## surface reaction Al(Me-amd)Cl(ads) → AlCl(ads) + Me-amd(ads) on RuAl(110) with mixed Al/Ru termination, Me-amd: N,N'-dimethylacetamidinate
rev-vdW-DF2 results
remark: this method missed its lab check
ETS − EIS, with the adsorbed reactant as initial state: 0.12 eV

## cleavage of adsorbed SiHCl3 to adsorbed SiHCl2 plus adsorbed Cl on Ru/Si-terminated CsCl-type RuSi(110) precovered to 16.5 Ru per nm², 0.97 nm² cell
RPBE//rev-vdW-DF2 results
remark: the program warned about an electronic state; an adsorbed state may be short-lived; it may split as it lands; the saddle is mainly another motion than the bond's breaking; further bonds break past the saddle; the reactant is unbound in this method, so this means little
ETS − EIS, with the adsorbed reactant as initial state: 0.19 eV

## hydrogen loss from the Cp ligand on Si/Ti-terminated Ti5Si3(0001) (C₅H₅* → cyclo[CCHCHCHCH]* + H*)
r²SCAN+rVV10//rev-vdW-DF2 results
remark: the same calculation in rev-vdW-DF2 missed its lab check; run without spin, with rev-vdW-DF2's change with spin added; the program warned about an electronic state
ETS − EIS, with the adsorbed reactant as initial state: 0.78 eV

## Hf(NH₂)F₃(ads) → Hf(NH₂)F₂(ads) + F(ads) on HfN(100) with mixed Hf/N termination
rev-vdW-DF2 results
remark: this method missed its lab check
ETS − EIS, with the adsorbed reactant as initial state: 1.31 eV

## the reaction SiHCl3* → SiHCl2* + Cl* on Ni/Si-terminated NiSi(111) precovered with 1.9 dmap per nm², 1.54 nm² cell, dmap: 1-dimethylamino-2-propoxide
optB88-vdW//rev-vdW-DF2 results
remark: the same calculation in rev-vdW-DF2 missed its lab check on clean surfaces' barriers; the layer has a lower arrangement that the search missed; the saddle is mainly another motion than the bond's breaking
ETS − EIS, with the adsorbed reactant as initial state: 0.39 eV
reverse activation barrier from the separately adsorbed products: 2.03 eV

## CH3NCCH2* dissociating to CH2CNCH2* + H* on Al/Cu-terminated η2-CuAl(001) (b < c < a)
optB88-vdW//rev-vdW-DF2 results
remark: the same calculation in rev-vdW-DF2 missed its lab check; the barrier may be too low, as DFT didn't follow the whole path
ETS − EIS, with the adsorbed reactant as initial state: 1.55 eV
transition-state energy referenced to the vapor-phase reactant: -1.36 eV

## adsorbed Si2H6 → adsorbed SiH3SiH2 + adsorbed H on Co/Si-terminated CoSi(100) bearing 0.6 iPr-dad ligands per nm², 1.56 nm² cell, iPr-dad: 1,4-diisopropyl-1,4-diazabutadiene
optB88-vdW//rev-vdW-DF2 results
remark: the same calculation in rev-vdW-DF2 missed its lab check on clean surfaces' barriers; it may split as it lands
ETS − EIS, with the adsorbed reactant as initial state: 0.38 eV

## the reaction AlH(N(CH3)3)* → Al(N(CH3)3)* + H* on Al/Cu-terminated θ-CuAl2(101)
rev-vdW-DF2 results
remark: this method missed its lab check
ETS − EIS, with the adsorbed reactant as initial state: 0.29 eV

## the reaction CH3OH* → CH2OH* + H* on Ru(0001) precovered with 2.0 CH2CHCHCH2 per nm², 1.02 nm² cell
RPBE//rev-vdW-DF2 results
remark: the reactant is unbound in this method, so this means little
ETS − EIS, with the adsorbed reactant as initial state: 0.90 eV

## AlH(CH3)2(a) → Al(CH3)2(a) + H(a) on Al-terminated Al3Ti(110) predosed to a coverage of 8.6 Br atoms/nm², 1.4 nm² cell
r²SCAN+rVV10//rev-vdW-DF2 results
remark: the same calculation in rev-vdW-DF2 missed its lab check on clean surfaces' barriers; the surface itself rearranges; the layer rearranges into a lower form than its reference; an adsorbed state may be short-lived; the layer has a lower arrangement that the search missed; counts from the reactant's rearranged layer; may include a further rebuilding of the surface; a lower path, on which other bonds change too, may exist
ETS − EIS, with the adsorbed reactant as initial state: 0.43 eV

## reaction MoH2Cp2* → MoH2(cyclo[CCHCHCHCH])(Cp)* + H* on Mo(111)
rev-vdW-DF2 results
remark: this method missed its lab check; an adsorbate's ring lies on the surface, and has nearly left its metal; it probably has a faster way to split; only an estimate, as no saddle converged; further bonds break past the saddle
ETS − EIS, with the adsorbed reactant as initial state: 1.25 eV

## reaction HMe-amd* → Me-amd* + H* on Al-terminated Ni2Al3(10-11), HMe-amd: N,N'-dimethylacetamidine, Me-amd: N,N'-dimethylacetamidinate
optB88-vdW//rev-vdW-DF2 results
remark: the same calculation in rev-vdW-DF2 missed its lab check
ETS − EIS, with the adsorbed reactant as initial state: 1.07 eV
transition-state energy referenced to the vapor-phase reactant: -1.62 eV

## the reaction SiH3Cl* → SiH2Cl* + H* on Si-terminated CoSi2(111) precovered with 3.4 (EtCp) per nm², 1.49 nm² cell
rev-vdW-DF2 results
remark: this method missed its lab check on clean surfaces' barriers; the layer has a lower arrangement that the search missed; DFT didn't follow the whole path
ETS − EIS, with the adsorbed reactant as initial state: 1.30 eV
transition-state energy referenced to the vapor-phase reactant: 0.96 eV

## reaction Zr(CH3)2Cp2* → Zr(cyclo[CCHCHCHCH])(CH3)2(Cp)* + H* on Al-terminated D023-ZrAl3(110)
r²SCAN+rVV10//rev-vdW-DF2 results
remark: the same calculation in rev-vdW-DF2 missed its lab check
ETS − EIS, with the adsorbed reactant as initial state: 0.85 eV
transition-state energy referenced to the vapor-phase reactant: 0.00 eV

## the reaction (Cp)* → cyclo[CCHCHCHCH]* + H* on Si-terminated NiSi2(111) precovered with 7.8 O per nm², 1.15 nm² cell
r²SCAN+rVV10//rev-vdW-DF2 results
remark: the same calculation in rev-vdW-DF2 missed its lab check on clean surfaces' barriers; the surface itself rearranges; the layer rearranges into a lower form than its reference; the layer has a lower arrangement that the search missed; counts from the reactant's rearranged layer; the search may have missed a lower arrangement of the layer; may include a further rebuilding of the surface
ETS − EIS, with the adsorbed reactant as initial state: 1.74 eV

## MoOCl4(a) → MoOCl3(a) + Cl(a) on Si-terminated Mo3Si(110) predosed to a coverage of 5.2 I atoms/nm², 1.35 nm² cell
RPBE//rev-vdW-DF2 results
remark: only an estimate, as no saddle converged
ETS − EIS, with the adsorbed reactant as initial state: 0.35 eV

## the reaction AlH(CH3)2* → AlH(CH3)* + CH3* on Al/Ir-terminated IrAl(110) precovered with 2.9 CH2CHCH2 per nm², 1.02 nm² cell
optB88-vdW//rev-vdW-DF2 results
remark: the same calculation in rev-vdW-DF2 missed its lab check on clean surfaces' barriers; the barrier may be far too high, as the path may not begin at the reactant's lowest pose
ETS − EIS, with the adsorbed reactant as initial state: 1.16 eV
transition-state energy referenced to the vapor-phase reactant: -1.65 eV
transition-state destabilisation relative to the clean surface, both energies referenced to the gas (positive = less stable): 0.71 eV

## reaction Al(CH3)3* → Al(CH3)2* + CH3* on Rh(211) precovered with 1.7 hfac per nm², 1.78 nm² cell, hfac: hexafluoroacetylacetonate
rev-vdW-DF2 results
remark: this method missed its lab check on clean surfaces' barriers; the layer rearranges into a higher form than its reference, and a lower one may exist; an adsorbed state may be short-lived; it may split as it lands; the layer has a lower arrangement that the search missed; the search may have missed a lower arrangement of the layer
ETS − EIS, with the adsorbed reactant as initial state: 0.50 eV

## reaction Ni(CH2CHCH2)(Cp)* → Ni(Cp)* + CH2CHCH2* on Al-terminated NiAl(100)
optB88-vdW//rev-vdW-DF2 results
remark: the same calculation in rev-vdW-DF2 missed its lab check; the saddle has no imaginary mode on a rigid slab; the barrier may be too low, as DFT didn't follow the whole path
ETS − EIS, with the adsorbed reactant as initial state: 0.11 eV
transition-state energy referenced to the vapor-phase reactant: -3.67 eV

## the reaction SiCl4* → SiCl3* + Cl* on Si-terminated tetragonal MoSi2(112) precovered with 16.9 Si per nm², 1.24 nm² cell
optB88-vdW//rev-vdW-DF2 results
remark: the same calculation in rev-vdW-DF2 missed its lab check on clean surfaces' barriers; the surface itself rearranges; the layer rearranges into a lower form than its reference; the layer has a lower arrangement that the search missed; counts from the reactant's rearranged layer; DFT didn't follow the whole path
ETS − EIS, with the adsorbed reactant as initial state: 0.42 eV

## surface reaction SiH2Cl2* → SiHCl2* + H* on nickel-terminated δ-Ni2Si(100) (axes b < a < c) precovered with 13.4 silicon atoms/nm², 1.05 nm² cell
optB88-vdW//rev-vdW-DF2 results
remark: the same calculation in rev-vdW-DF2 missed its lab check on clean surfaces' barriers; the surface itself rearranges
ETS − EIS, with the adsorbed reactant as initial state: 0.69 eV
reverse activation barrier from the separately adsorbed products: 1.92 eV
transition-state energy referenced to the vapor-phase reactant: 0.18 eV

## reaction Si(CH3)3(OCH(CH2N(CH3)2)(CH3))* → Si(CH3)2(OCH(CH2N(CH3)2)(CH3))* + CH3* on Ni(111)
RPBE//rev-vdW-DF2 results
remark: the reactant is unbound in this method, so this means little
ETS − EIS, with the adsorbed reactant as initial state: 2.24 eV

## reaction TiCpCl3* → TiCpCl2* + Cl* on Al-terminated γ-TiAl(110) precovered with 17.5 Al per nm², 1.37 nm² cell
r²SCAN+rVV10//rev-vdW-DF2 results
remark: the same calculation in rev-vdW-DF2 missed its lab check on clean surfaces' barriers; the energy of spin polarization is rev-vdW-DF2's; an adsorbed state may be short-lived; the slab's lower magnetic state isn't used
ETS − EIS, with the adsorbed reactant as initial state: 0.06 eV

## decomposition of Al(CH3)2* to Al(CH3)* + CH3* on the (110) face of RhAl terminated by both aluminum and rhodium and carrying 9.9 Al adatoms per square nanometer, 1.01 nm² cell
r²SCAN+rVV10//rev-vdW-DF2 results
remark: the same calculation in rev-vdW-DF2 missed its lab check on clean surfaces' barriers; the saddle is mainly another motion than the bond's breaking
ETS − EIS, with the adsorbed reactant as initial state: 0.01 eV
reverse activation barrier from the separately adsorbed products: 1.07 eV
transition-state destabilisation relative to the clean surface, both energies referenced to the gas (positive = less stable): 0.09 eV